First-principles data

Q: What does DFT (r2SCAN) give for SrMg(CO3)2 (R-3) (temperature: 873, phases: crystal)?
A: The volume of the crystal at 873 K, by ab initio dynamics is 11.86 Å³ per atom.